Simulation summary

## amorphous SiO$_2$ surface with an OH density of 4.1 nm⁻², reaction [CHO2]* + MoCl5 → Cl* + [CHO2]MoCl4 at a full inhibitor layer of HCOOH (bound by HCOOH + OH* → CHO2* + H2O; 4.1 per nm²), less one molecule per cell,, surface cell area 1.45 nm²
optB88-vdW//r2SCAN+rVV10 results
remark: not checked against measurements; a higher saddle may lie on the way; an unconfirmed saddle; one patch of a glass that a learned potential made; the slab has a lower form
transition-state energy (relative to the separated reactants): 0.02 eV
activation barrier (from the adsorbed state): 1.07 eV